low-density non-crystalline InGaZnO₄ (mass density 4.75 g/cm³), O atom (neighbours Ga at 1.86 Å (which has 4 O), Zn at 1.96 Å (4 O), In at 2.10 Å (4 O); 3.12 Å from the defect) at an O vacancy (charge +1; the missing O was bonded to 2 In and 1 Ga; nearest metals Ga at 1.9 Å, In at 2.0 Å, In at 2.5 Å, Ga at 3.3 Å and In at 3.7 Å) | r2SCAN (remark: a learned potential made the glass; this form is never the stable one in HSE06) | atomic s spin population ρs in the PAW sphere 0.005 electrons | spin-up minus spin-down p occupancy of the atom's PAW sphere 0.054 electrons